{"compound": "SiO2(101) (α-cristobalite, 4.9 single silanols per nm² as prepared) after adsorption of HCl to a coverage of 0.6 per nm²", "system": "1.63 nm² cell", "method": "r²SCAN+rVV10", "E_v of the slab relative to E_vac [eV]": -8.13, "E_LUMO − E_vac of the slab [eV]": -1.52}
{"compound": "polar orthorhombic (Pca21) Hf0.5Zr0.5O2 with Y on 6.25% of the cation sites and compensating vacancies on 1.56% of the O sites", "system": "clamped to the polar phase's (111) plane at +2% biaxial strain, in its own lowest orientation, one quasi-random Hf15Zr15Y2O63 cell", "method": "DFT (LDA)", "remark": "not checked against measurements", "ΔE vs. polar Pca21 film [meV per formula unit]": 0.0}